crystal & symmetry & case & method & remark & result \\
\hline
tetragonal Co14 Ir1 Ni1 & P4/mmm, tetragonal & Au replacing Co (site 5 of 5), 1 in every 28 substituted & DFT-r2SCAN & - & density of states within about 0.4 eV of the Fermi level 0.819 states/eV per atom; spin polarisation near the Fermi level -66.42 %; net spin moment of the cell 53.78 μB; largest spin moment on one atom 2.029 μB \\
rhombohedral Ba1 Ca2 In2 Mg2 & R$\bar{3}$m, rhombohedral & Sn replacing In, 1 in every 8 substituted & r²SCAN+SOC & - & density of states within about 0.4 eV of the Fermi level 0.449 states/eV per atom \\
trigonal Ba1 Ca1 Li2 P2 & P$\bar{3}$m1, trigonal & - & DFT-r2SCAN & - & lattice constant a 4.424 Å; lattice constant c 7.814 Å \\
WMo3S2Te6 & Pm & Nb substituting for Mo (site 3 of 3), 1 in 6 & MACE-MPA-0 (machine-learned potential) & doubtful: it includes the strain energy of another functional's geometry & substitution energy -0.83 eV \\
tetragonal Fe1 Mn4 Ni4 Pt1 (110) & P4mm, tetragonal & t$_{film}$ = 8.2 Å & DFT-HSE06 & - & work function 4.15 eV \\
tetragonal Al1 Nb2 W12 & I4/m, tetragonal & - & DFT-HSE06 & - & calculated band gap 0.00 eV \\
double perovskite Sr$_2$GdNbO$_6$ & - & Y replacing Sr, 25% Y doping & DFT-PBEsol & - & calculated widest gap near the Fermi level 3.229 eV; calculated gap between filled and empty levels 0.000 eV \\
CdI2-type silicon(IV) sulfide & - & - & r²SCAN+rVV10 & - & lattice constant a 3.281 Å; lattice constant c 5.893 Å \\
Li2TeI6 & R-3 & sheet, 1 layer & r²SCAN+rVV10+SOC & - & calculated band gap 1.92 eV \\
WAlO4 & C2/m & Hf substituting for W, 1 in 8 & rev-vdW-DF2 & doubtful: it includes the strain energy of another functional's geometry & substitution energy -3.62 eV \\
Cs2InCl5 & P4/mmm & Se substituting for Cl (6-fold site), 1 in 20 & HLE17 & - & net spin moment of the cell 1 μB; largest spin moment on one atom 0.557 μB \\
YSc2Hf3N6 & C2/m & neutral Hf vacancy (site 2 of 2), 36-atom cell, from the pure elements & DFT-PBEsol & doubtful & formation energy 4.24 eV \\
MoSeTe & P63mc & sheet, 2 layers & GW (G0W0 from HSE06) & - & calculated smallest direct gap 1.336 eV \\
Sr2OTe & Cmcm & (010) surface, 14.6 Å film & DFT-HSE06 & - & calculated smallest direct gap 1.389 eV \\
MoNi9Al2 & P4/mmm & Fe substituting for Ni (site 3 of 4), 1 in 36 & PET-OMat-S (machine-learned potential) & - & substitution energy 0.53 eV \\
BaMg5Pt2 & Immm & (010) surface, 8.2 Å film & DFT (LDA) & doubtful: it includes the strain energy of another functional's geometry & surface energy 0.83 J/m² \\
trigonal Ga2 Hf1 Pd3 & P$\bar{3}$m1, trigonal & neutral Pd-site vacancy (next to 7 Ga, 1 Hf and 6 Pd), supercell size: 36 atoms & optB88-vdW & - & density of states within about 0.4 eV of the Fermi level 0.468 states/eV per atom \\
tetragonal Hg4 Se1 Te4 Zn1 & I$\bar{4}$, tetragonal & Cd replacing Hg, 1 in every 12 substituted & rMS-RPBEl & - & calculated gap between filled and empty levels 0.000 eV \\
ZrSe5 & Cmcm & - & SevenNet-l3i5+D3(BJ) (machine-learned potential) & - & formation energy -0.64 eV per atom \\
tetragonal Al1 Au1 & I4/mcm, tetragonal & - & DFT-PBEsol & - & volume 22.7 Å³ per atom \\
Nb2Ni & I4/mcm & - & OFR2 & - & density of states within about 0.2 eV of the Fermi level 1.167 states/eV per atom \\
hexagonal C1 Ga2 Mo2 & P6$_3$/mmc, hexagonal & Al replacing Mo, 8.33% Al doping & HISS & - & density of states within about 0.4 eV of the Fermi level 0.273 states/eV per atom \\
orthorhombic F1 H4 K5 (100) & Immm, orthorhombic & t$_{film}$ = 5.9 Å & HISS & - & calculated band gap 3.74 eV \\
Cu1 Ta2 W1 & - & (110) film, t ≈ 9 Å, outermost Cu atoms replaced with Rh & DFT-PBEsol & - & work function 4.84 eV \\